First-principles data

LuCoH3 (Cmcm)
functional: r2SCAN
N(E) within ~0.2 eV of E_F: 0.182 states/eV per atom

Ru-Co-Cu-Al compound RuCo₂CuAl₄ (I4/mmm), (100) face, slab thickness = 9.8 Å
functional: PBEsol
N(E) within ~0.2 eV of E_F: 0.552 states/eV per atom
spin polarisation in the vicinity of the Fermi level: -3.78 %
largest single-site spin moment (m_max): 0.673 Bohr magnetons